DFT results

At the DFT-LDA level, the (101) surface of TaPt4 (space group I4/m) (13.3 Å film) (remark: doubtful: it includes the strain energy of another functional's geometry) shows a surface energy per unit area of 2.69 J/m^2. According to PET-OMat-S (machine-learned potential), CaSr6Ba2 (space group No. 12) has an average volume per atom of 55.5 Å³/atom. According to MS-B86bl, W3NbSe6Te2 (space group No. 156) has a near-Fermi-level density of states (DOS, window half-width ≈ 0.4 eV) of 0.259 states/eV per atom. According to GGA-PBEsol, a neutral Ba-on-U antisite in Ba2CaUO6 (space group P21/c) (40-atom cell) has a total spin moment ms of the cell of 2.053 Bohr magnetons and a largest local spin magnetic moment μ_spin of 0.342 Bohr magnetons. According to SevenNet-l3i5 (machine-learned potential), a neutral vacant silver site (Vac(Ag)) (site 3 of 4) in Al3Ag4 (space group No. 1) (Al-rich environment, 28 atoms per supercell) has a defect formation enthalpy ΔHf of 0.52 eV. According to rVV10, a sheet of MoSSe (space group R3m) (4 layers) (remark: doubtful) has an ionisation energy of 4.58 eV. At the HSE level, a (110)-oriented slab of Ir8V (film thickness ~11 Å, {100}-oriented with respect to the parent cubic axes) shows a workfunction of 5.33 eV. According to BEEF-vdW, Mn4Ti6ZrHf (space group No. 139) has a near-Fermi-level density of states (DOS, window half-width ≈ 0.4 eV) of 1.284 states/eV per atom and an E_mix (ref. ZrTi3Mn2 and HfTi3Mn2, both P4/mmm) of -0.488 meV per atom. According to HSE, substitutional tin on the phosphorus site (Sn(P)) (next to 2 Al and 2 B) in Al3BP3As (space group No. 25) (1 out of 12) has an energy of substitution of 2.08 eV. According to DFT-LDA, a neutral native silicon interstitial (Si(i)) in Au5SiSb (space group No. 123) (simulation box of 28 atoms) has a near-Fermi-level density of states (DOS, window half-width ≈ 0.4 eV) of 0.289 states/eV per atom. At the DFT-LDA level, Sn2In4Ag2AuCu3 (space group No. 42) shows an E_f of -0.02 eV atom⁻¹. At the GGA-PBEsol level, Si substituting for Ga (site 3 of 3) in Sr2Ir3AgGa4 (space group C222) (1 in 12) shows a near-Fermi-level density of states (DOS, window half-width ≈ 0.4 eV) of 0.473 states/eV per atom. At the optB88-vdW level, the (11-20) surface of Sn2CdAs2 (space group No. 166) (4.0 Å slab) shows a workfunction of 4.44 eV. According to GGA-PBEsol, AlCr8Zr3 (space group No. 156) has a near-Fermi-level density of states (DOS, window half-width ≈ 0.4 eV) of 0.992 states/eV per atom. According to DFT-LDA, a neutral vacant phosphorus site (Vac(P)) (site 5 of 5) in Ga6InP5As2 (space group No. 160) (pure-element reservoirs, 42-atom supercell) (remark: doubtful: it includes the strain energy of another functional's geometry) has a defect formation enthalpy ΔHf of 3.63 eV. At the MVS level, an ultrathin sheet of TiZr3Se2Te6 (space group No. 10) (1 monolayer) shows a near-Fermi-level density of states (DOS, window half-width ≈ 0.2 eV) of 0.216 states/eV per atom. According to r²SCAN, the (001) surface of LaCa2SbO6 (space group No. 14) (8.2 Å slab) (remark: doubtful: the cells may differ in a second way, such as a distortion that only some of them made, so their differences needn't come from the stated change) has an electron affinity (EA) of 1.17 eV. According to MACE-MPA-0 (machine-learned potential), Pd4Ni3La2 (space group No. 69) has an E_f of -0.53 eV atom⁻¹. According to GGA-PBEsol, Sn3La4 (space group No. 220) has a bulk modulus K of 50 GPa. According to HSE, the (11-20) surface of Ni2CoTi2Si4 (space group No. 156) (5.8 Å slab) has a workfunction of 4.43 eV. According to r2SCAN+D3(BJ)-ATM, the (110) surface of chalcopyrite CuBSe2 (9.3 Å slab) has a surface energy per unit area of 0.43 J/m^2. According to GGA-PBEsol, a neutral native hafnium interstitial (Hf(i)) in TaZrHfS6 (space group No. 149) (pure-element reservoirs, 27-atom supercell) (remark: doubtful: it includes the strain energy of another functional's geometry) has a defect formation enthalpy ΔHf of -2.25 eV. According to HISS, the (110) surface of Co2PdNi2 (space group I4/mmm) (7.2 Å film) has a near-Fermi-level density of states (DOS, window half-width ≈ 0.2 eV) of 0.203 states/eV per atom, an electron spin polarization in an energy window around EF of -4.39 % and a largest local spin magnetic moment μ_spin of 2.369 Bohr magnetons. According to SCAN+rVV10, substitutional bismuth on the titanium site (Bi(Ti)) (site 1 of 2) in Ti3ZrN4 (space group No. 47) (1 out of 12) (remark: doubtful: it includes the strain energy of another functional's geometry) has an energy of substitution of 8.61 eV.